DFT results

Calculations on a surface Hf atom (bonded to 5 O and F, and to Cl of the adsorbate; 3.4 Å below the adsorbate-free surface's top heavy atom) beside intact adsorbed TaCl5 on a-HfO$_2$ with F coverage of 6.7 nm⁻² (at a coverage of 0.84/nm²) with r2SCAN+rVV10 (remark: one small patch, and a learned potential made the glass; the surface is metastable, as it has a lower form) yield a Hf-O bond length (min) of 1.96 Å, a largest bonded Hf–O distance of 2.39 Å, a bonded Hf–F distance of 2.21 Å and a Hf–Cl(ads) bond length of 2.74 Å.